{"formula": "ordered Mg₂Si₀.₅Ge₀.₅O₄", "sg": "P3m1, #156", "xc": "r2SCAN+D3(BJ)-ATM", "average volume per atom [Å³/atom]": 10.6}
{"formula": "SrTe", "sg": "R3m, #160", "xc": "rSCAN", "average volume per atom [Å³/atom]": 38.2}
{"formula": "ordered Ba₁.₅Sr₀.₅AuO₂Cl", "sg": "Cm, #8", "xc": "PBEsol", "average volume per atom [Å³/atom]": 24.2}
{"formula": "cubic AlP", "case": "biaxially strained by +1.5% in the (111) plane", "xc": "GFN1-xTB (tight binding)", "average volume per atom [Å³/atom]": 22.0}
{"formula": "ScZrGe", "sg": "P4/nmm", "xc": "PET-OMAD-S (machine-learned potential)", "average volume per atom [Å³/atom]": 20.1}
{"formula": "Sr2ScSbO6", "sg": "R-3", "xc": "r2SCAN", "average volume per atom [Å³/atom]": 13.0}
{"formula": "In₄NAs₃", "sg": "Amm2, #38", "xc": "r2SCAN+SOC", "average volume per atom [Å³/atom]": 24.8}
{"formula": "FrCsTiCl6", "sg": "F-43m", "xc": "BEEF-vdW", "average volume per atom [Å³/atom]": 34.1}
{"formula": "Cu2AuIn2", "sg": "P3m1", "xc": "r2SCAN", "average volume per atom [Å³/atom]": 17.8}
{"formula": "PdCu4Sb", "sg": "F-43m", "case": "at 4 GPa", "xc": "MACE-MPA-0 (machine-learned potential)", "average volume per atom [Å³/atom]": 13.8}
{"formula": "Zr₆CN₅", "sg": "P3̄m1, #164", "xc": "r2SCAN+SOC", "average volume per atom [Å³/atom]": 12.2}
{"formula": "Au2CuSn", "sg": "R3m", "case": "-1% biaxial strain in the (10-10) plane", "xc": "PBEsol", "average volume per atom [Å³/atom]": 18.4}